crystal & symmetry & functional & shortest U–F bond length [Å] & shortest U–Cl bond length [Å] & shortest Tl–F bond length [Å] & shortest Tl–Cl bond length [Å] \\
\hline
Cl5 F1 Tl2 U1 & Cm & r²SCAN+rVV10 & 2.07 & 2.58 & 2.95 & 3.18 \\